DFT results

PET-OMat-S (machine-learned potential) run on spinel iron(II) chromite, ε_[110] = -1%, uniaxial finished: energy relative to the unstrained cell = 0.722 meV/atom, uniaxial stress, positive in tension = -2.024 GPa
PET-OMat-S (machine-learned potential) run on W2MoS6, 2D slab, uniaxial Δa/a_0 = +4.8%, with a the shortest lattice vector finished: energy relative to the unstrained cell = 23.16 meV/atom, uniaxial stress, positive in tension = 5.019 N/m